the first transition state in the aqueous cleavage of the Si-O bond of Si(OH)3-OHf(OH)3 (a cluster model of a silicate of Hf) by acid hydrolysis with H3O⁺, 3 further explicit waters, etchant at 1 mol/L, associative path; at this point: Si-O forms by B3LYP-D4/C-PCM → distance between the central Si and the leaving O 1.693 angstrom, magnitude of the imaginary frequency ν‡ 149 1/cm, d(Si–O) of the forming bond 2.211 angstrom, forming bond–leaving group bond angle 82 deg
second transition state for Si–O bond breaking in SiO2 etching by liquid water (cluster model Si(OSiH3)3-OH), 3 further explicit waters, in pure water, associative path; at this point: H transfer by B3LYP-D4/C-PCM → distance between the central Si and the leaving O 1.676 angstrom, magnitude of the imaginary frequency ν‡ 370 1/cm
second intermediate in the aqueous cleavage of the Si-O bond of Si(OPO(OH)2)(OSiH3)2-OSiH3 (a cluster model of SiO2) by H3PO4, 3 further explicit waters, etchant at 1 mol/L, associative path; at this point: adduct by B3LYP-D4/C-PCM → distance between the central Si and the leaving O 1.651 angstrom
the reactant complex of the gas-phase reaction Si(CH3)3(OCH3) + HOSiH2OSiH2OH → Si(CH3)3(OSiH2OSiH2OH) + CH3OH, singlet; path: proton relay through the neighboring OH; second reactant: a molecular model of a pair of neighbouring silanols; surface modeled: silica by ωB97X-D3(BJ) → interatomic distance R(Si-O) for the bond cleaved during the reaction 1.69 angstrom, MBO of the Si–O bond that breaks in the reaction 0.90, interatomic distance R(H-O) for the bond cleaved during the reaction 0.97 angstrom, Si-O internuclear distance for the bond formed in going from reactants to products 3.56 angstrom, Mayer bond index of the Si-O bond that the reaction creates 0.04, r(H–O) for the shorter of the bonds formed in the reaction 1.84 angstrom
third intermediate in the aqueous cleavage of the Si-O bond of SiF3-OB(OH)2 (a cluster model of borosilicate glass) by HF2⁻, 3 further explicit waters, etchant at 1 mol/L, associative path; at this point: adduct by B3LYP-D4/C-PCM → distance between the central Si and the leaving O 1.976 angstrom
second transition state in the aqueous cleavage of the Si-O bond of Si(OSiH3)2F-OSiH3 (a cluster model of SiO2) by acid hydrolysis with H3O⁺, 3 further explicit waters, etchant at 1 mol/L, associative path; at this point: Si-O breaks and 2 H transfers by B3LYP-D4/C-PCM → distance between the central Si and the leaving O 2.328 angstrom, magnitude of the imaginary frequency ν‡ 200 1/cm
first TS of Si-O cleavage (SiO2 cluster model Si(OH)3-OSiF3, etching species F⁻, aqueous), 3 further explicit waters, etchant at 1 mol/L, associative path; at this point: Si-F forms by B3LYP-D4/C-PCM → distance between the central Si and the leaving O 1.685 angstrom, magnitude of the imaginary frequency ν‡ 140 1/cm, d(Si–F) of the forming bond 2.356 angstrom, forming bond–leaving group bond angle 174 deg
transition-state structure for vapor-phase formation of Si(CH3)(OCH3)2(CH2CH2CH3) and Si(OCH3)(OSiH3)3 from Si(OCH3)3(CH2CH2CH3) and Si(CH3)(OSiH3)3, singlet path; second reactant: a molecular model of a methyl; surface modeled: a low-k organosilicate by ωB97X-D3(BJ) → r_Si–O (breaking bond) 1.88 angstrom, MBO(Si–O) for the breaking bond 0.62, r_Si–C (breaking bond) 2.12 angstrom, MBO(Si–C) for the breaking bond 0.55, bond-forming Si···C distance 2.08 angstrom, Mayer bond order between the bond-forming Si and C atoms 0.65
fourth transition state in the aqueous cleavage of the Si-O bond of Si(NH2)3-OSiH3 (a cluster model of silicon oxynitride) by HF, 3 further explicit waters, etchant at 1 mol/L, associative path; at this point: Si-O breaks by B3LYP-D4/C-PCM → distance between the central Si and the leaving O 2.907 angstrom, magnitude of the imaginary frequency ν‡ 66 1/cm
third transition state in the aqueous cleavage of the Si-O bond of Si(OSiH3)2(OH)-OSiH3 (a cluster model of SiO2) by HF with H3O⁺, 3 further explicit waters, etchant at 1 mol/L, its parts already together, associative path; at this point: Si-O breaks by B3LYP-D4/C-PCM → distance between the central Si and the leaving O 2.234 angstrom, magnitude of the imaginary frequency ν‡ 106 1/cm
the third transition state in the aqueous cleavage of the Si-O bond of Si(OH)3-OSiH3 (a cluster model of SiO2) by HF, 4 further explicit waters, etchant at 1 mol/L, associative path; at this point: Si-O breaks by B3LYP-D4/C-PCM → distance between the central Si and the leaving O 2.183 angstrom, magnitude of the imaginary frequency ν‡ 114 1/cm
transition-state structure for vapor-phase formation of SiCl2(CH2CH2CH3)(OSiH2OSiH2OH) and HCl from SiCl3(CH2CH2CH3) and HOSiH2OSiH2OH, singlet path; path: proton relay through the neighboring OH; second reactant: a molecular model of a pair of neighbouring silanols; surface modeled: silica by ωB97X-D3(BJ) → bond-forming Si···O distance 1.71 angstrom, Mayer bond order between the bond-forming Si and O atoms 0.91, bond-forming H···Cl distance 1.94 angstrom, Mayer bond order between the bond-forming H and Cl atoms 0.24, bond-forming H···O distance 1.14 angstrom, Mayer bond order between the bond-forming H and O atoms 0.63
third intermediate in the aqueous cleavage of the Si-O bond of SiF3-OB(OH)2 (a cluster model of borosilicate glass) by F⁻, 3 further explicit waters, etchant at 1 mol/L, associative path; at this point: adduct by B3LYP-D4/C-PCM → distance between the central Si and the leaving O 2.040 angstrom
first intermediate in the aqueous cleavage of the Si-O bond of Si(OH)F2-OSiH3 (a cluster model of SiO2) by H3PO4 with H3O⁺, 3 further explicit waters, etchant at 1 mol/L, its parts already together, associative path; at this point: adduct by B3LYP-D4/C-PCM → distance between the central Si and the leaving O 1.661 angstrom
SiO2 cluster model Si(OH)2F-OSiH3 in the intermediate state of its Si–O bond-breaking reaction with H2F3⁻ in water, 3 further explicit waters, etchant at 1 mol/L, associative path; at this point: adduct by B3LYP-D4/C-PCM → distance between the central Si and the leaving O 1.664 angstrom